1. hexagonal La₂O₃ (#164), substitutional C on the O site (C_{O}), site 1a, local environment La: 6, O: 6, mean bond length at the site 2.94 Å: HSE nearest-neighbour C–O distance, charge state +1 1.43 Å, carbon displacement from the lattice site in the +1 charge state 0.18 Å, nearest-neighbour C–La distance, charge state -1 2.73 Å, carbon displacement from the lattice site in the -1 charge state 0.00 Å, nearest-neighbour C–La distance, charge state -2 2.67 Å, carbon displacement from the lattice site in the -2 charge state 0.00 Å